Calculated properties

(Li, Ta)-codoped w-GaN with Li on 16.7% and Ta on 16.7% of cation sites, stress-free, one quasi-random Ga32Li8Ta8N48 cell by r²SCAN+rVV10 → effective coordination number of gallium 3.8, mean interatomic distance from Ga to its bonded neighbors 1.938 Å, effective coordination number of lithium 3.7, mean interatomic distance from Li to its bonded neighbors 2.031 Å, effective coordination number of tantalum 3.9, mean interatomic distance from Ta to its bonded neighbors 1.949 Å
cubic rocksalt (B1) GaN with zinc and tin substituting 8.33% and 8.33% of the cations, respectively, stress-free, one quasi-random Ga40Zn4Sn4N48 cell by r²SCAN+rVV10 → effective coordination number of gallium 5.9, mean interatomic distance from Ga to its bonded neighbors 2.113 Å, effective coordination number of tin 6.0, mean interatomic distance from Sn to its bonded neighbors 2.155 Å, effective coordination number of zinc 5.9, mean interatomic distance from Zn to its bonded neighbors 2.196 Å